| Compound | Space group | Case | Functional | Result |
|---|---|---|---|---|
| NbMoS$_2$Se$_2$ | P3m1 | +1.6% equibiaxial strain in (0001), other strain components zero | PBE+D3(BJ) | mean distance to the nearest neighbour 2.487 Å; shortest distance from Se to its first shell of neighbours 2.551 Å; longest distance from Se to its first shell of neighbours 2.596 Å |
| TiSi | Cmmm | -2.4% strain along the [001] axis, no transverse cell relaxation | GGA-PBE | mean distance to the nearest neighbour 2.601 Å; shortest distance from Ti to its first shell of neighbours 2.601 Å; longest distance from Ti to its first shell of neighbours 2.814 Å |
| NbWCo$_6$ | P$\bar{6}$m2 | +2.4% equibiaxial strain in (0001), other strain components zero | GGA-PBEsol | mean distance to the nearest neighbour 2.490 Å; shortest distance from Nb to its first shell of neighbours 2.575 Å; longest distance from Nb to its first shell of neighbours 2.594 Å |
| ScNi$_2$ | Fd$\bar{3}$m | [110], [001] shear strain component = +1.8% | GGA-PBEsol | mean distance to the nearest neighbour 2.532 Å; shortest distance from Sc to its first shell of neighbours 2.802 Å; longest distance from Sc to its first shell of neighbours 2.963 Å |
| Ga6P4AsSb | Cm | on the lattice of In6P4AsSb | GGA-PBE | mean distance to the nearest neighbour 2.584 Å; mean distance from the Ga site to its 4 nearest neighbours 2.647 Å |
| NbS2 | - | sheet | GGA-PBE | mean distance to the nearest neighbour 2.483 Å; height between the outermost atoms 3.121 Å; lattice constant a 3.345 Å; mean distance from the S site to its 3 nearest neighbours 2.483 Å |
| Li$_2$CdSnSi$_2$ | R3m | in the Li$_2$CdSnGe$_2$ lattice | GGA-PBEsol | mean distance to the nearest neighbour 2.646 Å; mean distance from the Si site to its 8 nearest neighbours 2.728 Å |
| In$_4$AlP$_4$As | Cm | in the In$_4$AlP$_4$Sb lattice | GGA-PBE | mean distance to the nearest neighbour 2.547 Å; mean distance from the As site to its 4 nearest neighbours 2.645 Å |
| SnSSe | R3m | on the lattice of WSSe | r²SCAN+D3(BJ) | mean distance to the nearest neighbour 2.569 Å; mean distance from the Sn site to its 6 nearest neighbours 2.606 Å |
| ordered GaP$_{0.25}$Sb$_{0.75}$ | P$\bar{4}$m2 | in the In$_4$PSb$_3$ lattice | GGA-PBEsol | mean distance to the nearest neighbour 2.734 Å; mean distance from the Ga site to its 4 nearest neighbours 2.757 Å |
| Al$_4$TeSe$_2$S | - | two-dimensional structure, biaxial strain ε$_∥$ = +1.5% | LDA | mean distance to the nearest neighbour 2.427 Å; height between the outermost atoms 5.074 Å; shortest distance from Te to its first shell of neighbours 2.626 Å; longest distance from Te to its first shell of neighbours 2.652 Å |
| TiMo4Cr3N8 | P3m1 | -4.5% biaxial strain in the (0001) plane, other dimensions held | r²SCAN | mean distance to the nearest neighbour 2.038 Å; shortest distance from Ti to its first shell of neighbours 2.072 Å; longest distance from Ti to its first shell of neighbours 2.079 Å |
| ordered SnSe$_{0.5}$S$_{0.5}$ | - | two-dimensional structure, in the Ge$_2$SeS lattice | LDA | mean distance to the nearest neighbour 2.630 Å; height between the outermost atoms 3.451 Å; mean distance from the Sn site to its 5 nearest neighbours 2.799 Å |
| In4AlAs5 | R3m | +3% shear strain between [0001] and [1-100] | r²SCAN | mean distance to the nearest neighbour 2.579 Å; shortest distance from As to its first shell of neighbours 2.451 Å; longest distance from As to its first shell of neighbours 2.657 Å |
| WMoS2Te2 | - | sheet, +3% biaxial strain in its plane | r²SCAN | mean distance to the nearest neighbour 2.523 Å; height between the outermost atoms 3.569 Å; shortest distance from Mo to its first shell of neighbours 2.459 Å; longest distance from Mo to its first shell of neighbours 2.758 Å |
| Zr3Si3N8 | R3 | -4.5% biaxial strain in the (0001) plane, other dimensions held | GGA-PBEsol | mean distance to the nearest neighbour 1.792 Å; shortest distance from Zr to its first shell of neighbours 1.981 Å; longest distance from Zr to its first shell of neighbours 2.217 Å |
| TiMoRe$_2$ | Fm$\bar{3}$m | -3% equibiaxial strain in (110), other strain components zero | GGA-PBE | mean distance to the nearest neighbour 2.624 Å; shortest distance from Mo to its first shell of neighbours 2.626 Å; longest distance from Mo to its first shell of neighbours 2.678 Å |
| NiO | - | two-dimensional structure | GGA-PBE | mean distance to the nearest neighbour 1.916 Å; height between the outermost atoms 0.000 Å; lattice constant a 2.710 Å; mean distance from the Ni site to its 4 nearest neighbours 1.916 Å |
| Pb$_2$CaMoO$_6$ | Fm$\bar{3}$m | in the Ba$_2$CaMoO$_6$ lattice | GGA-PBEsol | mean distance to the nearest neighbour 2.159 Å; mean distance from the Pb site to its 12 nearest neighbours 2.955 Å |
| K2Pb2Se5 | C2/c | on the lattice of K2Sn2Se5 | LDA | mean distance to the nearest neighbour 2.780 Å; mean distance from the Pb site to its 5 nearest neighbours 2.743 Å |
| hexagonal WSi2 | P6222 | -3.6% biaxial strain in the (0001) plane, other dimensions held | GGA-PBE | mean distance to the nearest neighbour 2.533 Å; shortest distance from W to its first shell of neighbours 2.556 Å; longest distance from W to its first shell of neighbours 2.589 Å |
| CaNi$_2$Se$_4$ | Fd$\bar{3}$m | in the CaMn$_2$Se$_4$ lattice | GGA-PBE | mean distance to the nearest neighbour 2.618 Å; mean distance from the Ni site to its 6 nearest neighbours 2.575 Å |
| sinoite (Si$_2$N$_2$O) | - | -3% equibiaxial strain in (010), other strain components zero | GGA-PBEsol | mean distance to the nearest neighbour 1.655 Å; shortest distance from Si to its first shell of neighbours 1.621 Å; longest distance from Si to its first shell of neighbours 1.720 Å |
| ZrSeTe | R3m | in the MoSeTe lattice | PBE+D3(BJ) | mean distance to the nearest neighbour 2.709 Å; mean distance from the Zr site to its 6 nearest neighbours 2.758 Å |